DFT results

When gupeiite (Fe₃Si) (+2.4% [001] uniaxial strain) is calculated with LDA (VWN), the net magnetic moment μ is 1.1 Bohr magnetons per atom. Experimentally, unstrained Fe3Si (DO3, Fm-3m) has a saturation moment per atom of 1.2 μB (extrapolated to 0 K).
We ran r2SCAN on Zn₂NiCo₁₁Ru₂ [#139] and found that its net magnetic moment μ is 1.4 Bohr magnetons per atom.
We ran r2SCAN on Ru3Co2 [I4/mmm] (-1.2% uniaxial strain along [001]) (remark: doubtful: it relaxed to a cell whose proportions differ from the given one's by over 8%) and found that its net magnetic moment μ is 1.1 Bohr magnetons per atom.
We ran optB86b-vdW+U+SOC on Zn₃NiGd₂ [#25] and found that its net magnetic moment μ is 2.5 Bohr magnetons per atom.
We ran PBEsol on PdMnO₄ [#14] and found that its net magnetic moment μ is 0.0 Bohr magnetons per atom.
We ran LDA on InNi₂Cu [#119] (fixed PtNi₂In cell) and found that its net magnetic moment μ is 0.0 Bohr magnetons per atom.
We ran PBEsol+SOC on Co₃SmB₂ [#191] (uniaxial strain ∥ [0001]: -3.6%, transverse dimensions constant) and found that its net magnetic moment μ is 0.9 Bohr magnetons per atom. As measured, unstrained Co3SmB2 (P6/mmm) has a saturation moment per atom of 0.02 μB.
We ran PBE0-1/3 on NiB2O4 [C2/c] (spins up-up-down-down) and found that its net magnetic moment μ is 0.0 Bohr magnetons per atom.
We ran optB86b-vdW+SOC on TiKCs₂F₆ [#225] (biaxially strained by -2.25% in the (111) plane) and found that its net magnetic moment μ is 0.1 Bohr magnetons per atom.
When CeCu2BiO2Se2 [P4mm] is calculated with MGGAC, the net magnetic moment μ is 0.1 Bohr magnetons per atom.
When MnCu₂SiSSe₃ [#8] is calculated with PBEsol+U, the net magnetic moment μ is 0.6 Bohr magnetons per atom.
When Co₂V [#71] (fixed VPt₂ cell) is calculated with r2SCAN (remark: doubtful), the net magnetic moment μ is 0.5 Bohr magnetons per atom.
We ran mTASK on Cu₂Ag₂Co [#139] and found that its net magnetic moment μ is 0.4 Bohr magnetons per atom.
When H4MnAs3NS6 [R3] (+0.75% biaxial strain in the (0001) plane) is calculated with HSE06, the net magnetic moment μ is 0.3 Bohr magnetons per atom.
We ran r2SCAN on Ti3Ni2In3 [P-62m] (on the lattice of Ti3Rh2In3) and found that its net magnetic moment μ is 0.3 Bohr magnetons per atom.
When PtVTiSe₆ [#8] is calculated with MS-B86bl, the net magnetic moment μ is 0.1 Bohr magnetons per atom.
When Cr₄SiN₃ [#194] is calculated with r2SCAN (remark: not the ground state), the net magnetic moment μ is 1.2 Bohr magnetons per atom.
When Al₄FeMn₃ [#123] is calculated with r2SCAN, the net magnetic moment μ is 1.0 Bohr magnetons per atom.
We ran OFR2 on MnFe11Ir4 [Pm-3m] (+0.8% biaxial strain in the (001) plane) and found that its net magnetic moment μ is 2.2 Bohr magnetons per atom.
We ran GAM on Ru₂Fe [#139] and found that its net magnetic moment μ is 0.0 Bohr magnetons per atom.
When Zr2TiCrS8 [P-3m1] (on the lattice of Zr2TiTaS8) is calculated with MS0, the net magnetic moment μ is 0.2 Bohr magnetons per atom.
We ran r2SCAN on Ni₈Co₄Fe [#12] (at 8 gigapascals) and found that its net magnetic moment μ is 1.2 Bohr magnetons per atom.
We ran B1WC on ReCaF₆ [#148] and found that its net magnetic moment μ is 0.4 Bohr magnetons per atom.
We ran LDA on RbTiBr3 [P63/mmc] and found that its net magnetic moment μ is 0.2 Bohr magnetons per atom.